When substitutional Nb on the Ti site in TiSnSe₄ [P3̄m1, No. 164] (under +1% of biaxial strain in the (0001) plane, 1 in 4) is calculated with SevenNet-l3i5 (machine-learned potential) (remark: doubtful: it includes the strain energy of another functional's geometry), the substitution energy E_sub is 1.04 eV. When substitutional S on the N site in CuAu-ordered GaAlN₂ (1 in 16) is calculated with revPBE+D3(BJ) (remark: doubtful: it includes the strain energy of another functional's geometry), the substitution energy E_sub is 2.11 eV. We ran r²SCAN on substitutional O on the N site (next to 1 In and 3 Sc) in ScInN₂ [Pmn2₁, No. 31] (1 in 16) and found that its substitution energy E_sub is -2.38 eV. When substitutional I on the S site (site 3 of 3) in W₂S₃Se [P3m1, No. 156] (1 in 12) is calculated with rVV10, the substitution energy E_sub is 2.35 eV. We ran LDA on substitutional P on the S site in wurtzite ZnS [P6₃mc, No. 186] (1 in 18) (remark: doubtful: it includes the strain energy of another functional's geometry) and found that its substitution energy E_sub is 2.65 eV. We ran PBEsol on substitutional Sn on the Sb site (next to 3 Al and 1 In) in InAlSb₂ [R3m, No. 160] (1 in 14) (remark: doubtful) and found that its substitution energy E_sub is 0.73 eV. When Ag substituting for Au in PdAu [R-3m] (under -0.5% of biaxial strain in the (0001) plane ({111} on the underlying cubic axes), 1 in 16) is calculated with PBEsol, the substitution energy E_sub is -0.06 eV. We ran rev-vdW-DF2 on substitutional Sb on the Sn site in TiSn₂S₆ [P3̄m1, No. 164] (1 in 8) and found that its substitution energy E_sub is 0.91 eV. When substitutional In on the Sb site in Th₂SbN₂ [I4/mmm, No. 139] (under -2% of biaxial strain in the (001) plane, 1 in 5) is calculated with MACE-MPA-0 (machine-learned potential), the substitution energy E_sub is 0.81 eV. When substitutional Cu on the Mn site in MgMn [Pm3̄m, No. 221] (1 in 16) is calculated with r²SCAN, the substitution energy E_sub is -0.02 eV. We ran r²SCAN on substitutional Cu on the Co site (6-fold site) in Co₉S₈ [I4/mmm, No. 139] (1 in 18) and found that its substitution energy E_sub is 1.15 eV. We ran r²SCAN on Se substituting for As in K2Mg2SbAs [C2/c] (1 in 4) (remark: doubtful) and found that its substitution energy E_sub is 0.20 eV. When Zr substituting for Sc in La3ScGe3 [P-6m2] (1 in 4) is calculated with r²SCAN, the substitution energy E_sub is 1.01 eV. When substitutional Se on the S site (next to 1 Mo and 2 Ta) in TaMoS₄ [Pmmn, No. 59] (1 in 16) is calculated with optB88-vdW (remark: doubtful: it includes the strain energy of another functional's geometry), the substitution energy E_sub is 0.84 eV. We ran PBEsol on Sb substituting for C (site 2 of 2) in GeC3O8 [C2] (1 in 6) and found that its substitution energy E_sub is -0.41 eV. We ran revPBE+D3(BJ) on substitutional C on the N site in willemite-II Si₃N₄ (1 in 16) (remark: doubtful: it includes the strain energy of another functional's geometry) and found that its substitution energy E_sub is 3.06 eV. When substitutional Cr on the W site in WGeSi [I4mm, No. 107] (1 in 9) is calculated with PET-OMat-S (machine-learned potential), the substitution energy E_sub is 0.18 eV. We ran PBEsol on substitutional Be on the B site in InBNSb [P3m1, No. 156] (1 in 9) (remark: doubtful) and found that its substitution energy E_sub is -0.70 eV. We ran PBEsol on substitutional Cl on the S site (4-fold site) in KFe₂S₃ [Cmcm, No. 63] (1 in 12) (remark: doubtful) and found that its substitution energy E_sub is 1.35 eV. When substitutional Sb on the Ge site (next to 1 Se and 5 Te) in Sn₄Ge₂Se₃Te₃ [Pm, No. 6] (1 in 4) is calculated with PBE (remark: doubtful: it includes the strain energy of another functional's geometry), the substitution energy E_sub is 0.59 eV. We ran PBE on N substituting for O (site 3 of 4) in ZrHf3O8 [P2/m] (1 in 16) and found that its substitution energy E_sub is 5.38 eV. When substitutional Hf on the Th site in ThTiB₄ [Cmmm, No. 65] (1 in 4) is calculated with SevenNet-0 (machine-learned potential), the substitution energy E_sub is -0.05 eV. We ran PBE+D3(BJ) on substitutional Se on the F site in L-SbOF (1 in 8) and found that its substitution energy E_sub is 4.59 eV. When Au substituting for Pd in PdZnP4 [Pc] (1 in 4) is calculated with PBEsol, the substitution energy E_sub is 1.42 eV. When substitutional Nb on the Ti site in ZrTiO₄ [I4̄m2, No. 119] (under -1% of biaxial strain in the (001) plane, 1 in 5) is calculated with PET-OMat-S+D3(BJ) (machine-learned potential), the substitution energy E_sub is 1.68 eV. We ran PET-OMat-S (machine-learned potential) on W substituting for Nb in HfNbGa4 [Pmmm] (1 in 6) and found that its substitution energy E_sub is 1.42 eV. When substitutional Pb on the Li site (site 1 of 2) in Li₂TaNbO₆ [R3, No. 146] (1 in 8) is calculated with PBE, the substitution energy E_sub is 4.47 eV. We ran PBEsol on substitutional Zn on the Ga site (site 2 of 5) in Ga₅Al₂As₇ [Cm, No. 8] (1 in 15) (remark: doubtful) and found that its substitution energy E_sub is 0.72 eV. When substitutional Sc on the Hf site in C15 HfW₂ (1 in 8) is calculated with PBEsol, the substitution energy E_sub is 0.63 eV. When substitutional Sn on the Ru site in RuO₂ [P4₂/mnm, No. 136] (1 in 8) is calculated with SevenNet-0 (machine-learned potential), the substitution energy E_sub is -1.25 eV. We ran PBE on Pb substituting for In in 2H-CuInO2 [P63/mmc] (1 in 8) and found that its substitution energy E_sub is 1.89 eV. When substitutional Mg on the Zn site in ZnAl₂ [P3̄m1, No. 164] (under -3% of biaxial strain in the (0001) plane ({111} on the underlying cubic axes), 1 in 9) is calculated with PBE, the substitution energy E_sub is -0.03 eV.